First-principles data

lanthanum aluminum silicide La₂AlSi (Amm2) by PET-OMAD-S (machine-learned potential) -> lowest q = 0 optical phonon frequency ν_opt (minus sign if imaginary) 91.11 1/cm
In₄SbPBi₂ (I4̄), biaxially strained by +1% in the (001) plane by MACE-MPA-0 (machine-learned potential) -> lowest q = 0 optical phonon frequency ν_opt (minus sign if imaginary) 35.30 1/cm
lead metastannate (PbSnO₃) (Cmcm) by HISS -> lowest q = 0 optical phonon frequency ν_opt (minus sign if imaginary) 52.09 1/cm
TaMnFeSn intermetallic (F4̄3m) by PBEsol -> lowest q = 0 optical phonon frequency ν_opt (minus sign if imaginary) 160.7 1/cm
RbAg2RhF6 (R-3), +1.6% biaxial strain in the (11-20) plane by r²SCAN -> lowest q = 0 optical phonon frequency ν_opt (minus sign if imaginary) 60.15 1/cm, one-third of the trace of the high-frequency dielectric tensor 2.812, long-wavelength index of refraction (isotropic average) 1.677
Pd₅Au intermetallic (P4/mmm) by r²SCAN -> lowest q = 0 optical phonon frequency ν_opt (minus sign if imaginary) 59.82 1/cm
RhZnSn intermetallic (F4̄3m) by PET-OMAD-S (machine-learned potential) -> lowest q = 0 optical phonon frequency ν_opt (minus sign if imaginary) 152.6 1/cm
B₃AlP₃Sb (Cm) by r²SCAN -> lowest q = 0 optical phonon frequency ν_opt (minus sign if imaginary) 117.6 1/cm